First-principles data

Task: estimate the r²SCAN+rVV10 result for an O vacancy with 2 N in place of 2 O beside it near the interface of amorphous HfO2 on monolayer WS2 (1.1 Å into the amorphous HfO2 from interface 1) (remark: one site in one model; the defect moves or rebonds away from this site; a lower structure may be missing; involves a charge at which two N have bonded as N2 or its anion; includes a wider rearrangement of the stack; not checked against measurements).
Answer: passivation reaction energy (negative if exothermic) exchanging atoms with N2 molecules and O2 molecules (Fermi level at mid-gap of monolayer WS2) 8.20 eV

Task: estimate the r²SCAN result for an O vacancy with 2 N in place of 2 O beside it near the interface of monoclinic HfO2(001) on amorphous SiO2 (0.2 Å into the monoclinic HfO2 from interface 1) (remark: one site in one model; the defect moves or rebonds away from this site; includes a wider rearrangement of the stack; not checked against measurements).
Answer: passivation reaction energy (negative if exothermic) exchanging atoms with N2 molecules and O2 molecules (Fermi level at mid-gap of monoclinic HfO2) 7.75 eV

Task: estimate the r²SCAN result for V_O with 2 N substituting for 2 adjacent O, near the amorphous HfO2/amorphous In2O3 interface (0.6 Å into the amorphous In2O3 from interface 1) (remark: one site in one model; a lower state of another sort isn't counted; a lower structure may be missing; includes a wider rearrangement of the stack; an unsure charge correction; not checked against measurements).
Answer: passivation reaction energy (negative if exothermic) exchanging atoms with N2 molecules and O2 molecules (Fermi level at mid-gap of amorphous In2O3) 4.76 eV